Calculated properties

r2SCAN+rVV10 run on C14H24Ag2F4O4S4 (space group P-1) finished: volume = 10.0 Å³ per atom
DFT-HSE06 run on RbZn4AsP2 (space group P4/mmm) finished: calculated minimum direct band gap = 1.03 eV, calculated energy gap including spin-orbit interaction = 0.98 eV
r2SCAN+U run on Sr16Mn8O29 (space group P1) finished: C44 = 75.5 GPa, C55 = 68.8 GPa, C66 = 67.9 GPa, C14 = 3.3 GPa, C15 = 2.2 GPa, C16 = -8.6 GPa
DFT-r2SCAN run on Y2Ir3Al (space group R-3m) finished: C_abs/V of a small sphere in water (400–700 nm) = 14 μm²/μm³, C_abs/V of a small sphere in water (700–1350 nm) = 4.9 μm²/μm³